Crystal; Space group; Theory; Remark; Highest optical phonon frequency at Γ [cm-1]
AlPb2TaO6; Amm2; SevenNet-l3i5 (machine-learned potential); without LO-TO splitting; 703